DFT results

With r2SCAN ΔSCF on r2SCAN+rVV10 geometries, we obtain for a Ti atom (in C3H9O3Ti; bonded to 3 O, and to 2 O of the surface) of the adsorbed product of the step O-H* + Ti(OMe)4 → O-Ti(OMe)3* + MeOH on TiO2(001) (anatase, hydroxylated, terminal OH at 4.7 nm⁻²) (adsorption density 0.78 nm⁻²) (remark: its lab check passed, but had no case like this; the real surface's full reconstruction is left out; its calibration, in a metal, may not carry over; the product may have lower forms; less sure for a transition metal in a compound) a Ti 2p3/2 binding energy (referenced to the vacuum level of the adsorbate-free surface, calibrated to one measured line) of 463.07 eV.